Calculated properties

Compound; Space group; Case; Method; Result
orthorhombic GaAl₂P₂As; No. 44; -; PBEsol on HSE06 bands + spin-orbit coupling; "directionally averaged electron mobility at 300 K 392.5 cm2/V·s; orientation-averaged mobility of holes at 300 K 216.1 cm2/V·s"
rhombohedral Li₄SrSb₂; No. 166; -; PBEsol on HSE06 bands + spin-orbit coupling; "directionally averaged electron mobility at 300 K 75.60 cm2/V·s; ab-plane electron mobility μe at T = 300 K 64.34 cm2/V·s; c-axis electron mobility μn (300 K) 98.13 cm2/V·s; orientation-averaged mobility of holes at 300 K 129.4 cm2/V·s; hole mobility in the ab plane at 300 K 165.6 cm2/V·s; μh along c at 300 K 56.94 cm2/V·s"
tetragonal MgGeP₂ (magnesium germanium phosphide); No. 115; uniaxial [100] strain of -1%; PBEsol on HSE06 bands + spin-orbit coupling; "directionally averaged electron mobility at 300 K 1057 cm2/V·s; electron mobility along the stress direction at 300 K 649.4 cm2/V·s; mean transverse electron mobility (⊥ to the loading axis, 300 K) 1261 cm2/V·s; orientation-averaged mobility of holes at 300 K 74.07 cm2/V·s; μp (∥ stress, 300 K) 177.0 cm2/V·s; average μh normal to the stress axis at 300 K 22.63 cm2/V·s"
tetragonal AgAlSe₂ (silver aluminum selenide); No. 115; -; PBEsol on HSE06 bands + spin-orbit coupling; "directionally averaged electron mobility at 300 K 616.9 cm2/V·s; ab-plane electron mobility μe at T = 300 K 617.0 cm2/V·s; c-axis electron mobility μn (300 K) 616.9 cm2/V·s; orientation-averaged mobility of holes at 300 K 41.70 cm2/V·s; hole mobility in the ab plane at 300 K 40.02 cm2/V·s; μh along c at 300 K 45.07 cm2/V·s"